Computed values

At the PBEsol+DMFT level, Sr6FeCoC8 (P-1) shows a largest lasting moment of a d shell in the paramagnet of 1.098 μB, a largest instantaneous moment of a d shell of 1.786 μB and a mass enhancement of the quasiparticles of 2.294.
At the HSEsol level, Fe₂Si₈As₃P₅ (P1) (P1 ordering, 53% unlike pairs) (remark: doubtful: it includes the strain energy of another functional's geometry) shows an energy relative to the P1 order with 58% unlike pairs of -5.450 meV/atom.
At the HISS level, IrCo₅Ag₂ (Amm2) (+0.5% [001] uniaxial strain) shows a density of states within about 0.2 eV of the Fermi level of 0.312 states/eV per atom, a spin polarisation near the Fermi level of -39.72 % and a largest spin moment on one atom of 2.099 μB.
According to MACE-MPA-0 (machine-learned potential), Fe6C3N2 (R-3m) (remark: doubtful: it relaxed to a cell whose proportions differ from the given one's by over 8%) has a formation energy of 0.15 eV per atom.
At the PBEsol level, YAg₂Si₂ (I4/mmm) shows a volume of 17.8 Å³ per atom.
According to PBEsol, Ag2AuIn (P4/mmm) (on the lattice of Ni2AuIn) has a calculated band gap of 0.00 eV.
At the r2SCAN level, WTi₃O₈ (Immm) (under biaxial strain of +2.4% in the (001) plane, other dimensions fixed) (remark: doubtful: the average over energy may be far from the value at the Fermi level itself, and can even change the other way) shows a density of states within about 0.4 eV of the Fermi level of 0.398 states/eV per atom.
According to vdW-DF2, TaHfW2 (Fm-3m) has a volume of 18.8 Å³ per atom.
At the BEEF-vdW level, In₂AlGaSe₆ (P1) (+2.25% [001] uniaxial strain) shows an electron effective mass of 0.17 electron masses.
At the r2SCAN level, 4H-germanium carbide shows a volume of 11.9 Å³ per atom.
According to SevenNet-l3i5 (machine-learned potential), Zn₄SeSTe₂ (I-4) has a bulk modulus of 53 GPa.
According to PBEsol, Tl₂CoSnTe₄ (I-42m) has a volume of 29.5 Å³ per atom.
At the vdW-DF2 level, CdGa4Sb4S (R3m) shows a formation energy of -0.29 eV per atom.
At the WC level, Ni₂RhAl₃ (P3m1) shows a density of states within about 0.2 eV of the Fermi level of 0.571 states/eV per atom.
At the PBEsol level, Bi4Se3 (C2/m) shows a shear modulus (Hill average) of 13.31 GPa, a Young's modulus (Hill average) of 35.09 GPa, a Poisson's ratio (Hill average) of 0.319, a longitudinal speed of sound in a polycrystal of 2.436 km/s, a transverse speed of sound in a polycrystal of 1.256 km/s and an elastic Debye temperature of 134.5 K.
At the PET-OMat-S (machine-learned potential) level, BaRhPb3 (I4mm) shows a shear modulus (Hill average) of 18.56 GPa, a Young's modulus (Hill average) of 49.54 GPa, an elastic constant C11 of 82.97 GPa, an elastic constant C12 of 27.94 GPa, an elastic constant C13 of 39.80 GPa and an elastic constant C33 of 68.73 GPa.